First-principles data

According to DD-PBE0 on r2SCAN+rVV10 geometries, a rutile-type TiO2–HfO2 superlattice with (110) interfaces (stress-free Pm phase, 3/1 periodicity in cation planes) (remark: not checked against measurements; the rutile cell can't hold a distortion that may lower it) has a theoretical band gap of 3.5 eV.
According to HSE06 on r2SCAN+rVV10 geometries, wurtzite GaN alloyed with Ca and Ta at 33.3% and 16.7% of the cation sites, respectively (relaxed lattice parameters and positions (zero stress), one Ga24Ca16Ta8N48 SQS, no configurational averaging) (remark: this method missed its lab check) has a theoretical band gap (counting any defect levels) of 2.0 eV.
According to r2SCAN+rVV10, wurtzite AlN alloyed with Mg and Mo at 25% and 8.33% of the cation sites, respectively (zero stress, single Al32Mg12Mo4N48 SQS, homogeneous polarization switching via the nonpolar h-BN-like phase) (remark: an electronic state is unsure; a structure wasn't relaxed in its final electronic state) has a theoretical band gap (at the transition state) of 0.3 eV.
At the LDA level, tetragonal P42/nmc HfO2 with Ba substituting 3.12% of the cation sites and charge-compensating vacancies on 1.56% of the O sites (film constrained in plane to the (111) net of the polar phase, biaxially strained by -2%, own lowest-energy orientation, alloy modeled by one Hf31BaO63 SQS) (remark: not checked against measurements; the tetragonal cell is distorted, and is tetragonal only on average) shows a theoretical band gap (counting any defect levels) of 4.0 eV.
According to HSE06 on r2SCAN+rVV10 geometries, rutile TiO2 with 2 Sc for Ti and 2 Ta for Ti in 8 formula units (lowest arrangement found, stress-free, space group Imma) (remark: not checked against measurements) has a theoretical band gap of 3.8 eV.
At the HSE06 level, m-HfO2 (P21/c) with Zr on 25% of cation sites, dopants filling adjacent cation planes in turn normal to the polar-phase b axis (no applied stress or strain, modeled with a Hf24Zr8O64 cell) shows a theoretical band gap (counting any defect levels) of 5.6 eV.
At the HSE06 level, wurtzite-structure GaN with 37.5% of its cation sites occupied by Sc (relaxed lattice parameters and positions (zero stress), one Ga30Sc18N48 SQS, no configurational averaging) (remark: this method missed its lab check) shows a theoretical band gap (counting any defect levels) of 3.8 eV.
At the LDA level, TiO2 in the rutile structure with Mg on 1 of the Ti sites and 1 O site left vacant in 8 formula units (most stable configuration found, (001)-oriented film, +2% in-plane biaxial strain, Cm symmetry) (remark: not checked against measurements) shows a theoretical band gap of 2.2 eV.
According to r2SCAN+rVV10, polar o-HfO2 with 3.12% of the cations replaced by Mg and 1.56% of the O sites left vacant as compensation (film constrained in plane to the (001) net of the polar phase, biaxially strained by -3%, own lowest-energy orientation, alloy modeled by one Hf31MgO63 SQS) (remark: not checked against measurements) has a theoretical band gap (counting any defect levels) of 4.2 eV.
According to HSE06 on r2SCAN+rVV10 geometries, TiO2 in its rutile form ((110) film, -3% epitaxial strain, Imma phase) (remark: not checked against measurements; functionals give different space groups) has a theoretical band gap of 3.6 eV.
According to r2SCAN+rVV10, layered hexagonal phase of AlN with an yttrium cation fraction of 4.17%, constrained to stay flat (relaxed lattice parameters and positions (zero stress), one Al46Y2N48 SQS, no configurational averaging) (remark: the same calculation in HSE06 missed its lab check) has a theoretical band gap (counting any defect levels) of 3.7 eV.
At the PBEsol level, aluminum-doped tetragonal HfO2 (P42/nmc), 6.25% of cation sites, with O vacancies on 1.56% (compensating) plus 3.12% (uncompensated) of O sites (relaxed lattice parameters and positions (zero stress), one Hf30Al2O61 SQS, no configurational averaging) (remark: not checked against measurements; the tetragonal cell is distorted, and is tetragonal only on average) shows a theoretical band gap (counting any defect levels) of 1.4 eV.
According to r2SCAN+rVV10, an AbA CaC-stacked parallel heterobilayer of WS2 atop MoS2 (stacking written from the bottom layer up, anion sites capitalized, lattice mismatch fully accommodated by strain) (remark: not checked against measurements) has a theoretical band gap of 1.3 eV.
According to HSE06 on r2SCAN+rVV10 geometries, zb-AlN:Zn,Ti with Zn on 16.7% and Ti on 16.7% of cation sites (relaxed lattice parameters and positions (zero stress), one Al32Zn8Ti8N48 SQS, no configurational averaging) (remark: this method missed its lab check) has a theoretical band gap (counting any defect levels) of 2.8 eV.
At the r2SCAN level, antipolar orthorhombic Pbca Hf0.75Zr0.25O2 with 3.12% uncompensated O vacancies on the O sites (relaxed lattice parameters and positions (zero stress), one Hf24Zr8O62 SQS, no configurational averaging) (remark: not checked against measurements) shows a theoretical band gap (counting any defect levels) of 1.8 eV.
At the LDA level, polar o-HfO2 with 6.25% of the cations replaced by Ti (film constrained in plane to the (001) net of the polar phase, biaxially strained by -2%, own lowest-energy orientation, alloy modeled by one Hf30Ti2O64 SQS) (remark: not checked against measurements) shows a theoretical band gap (counting any defect levels) of 3.0 eV.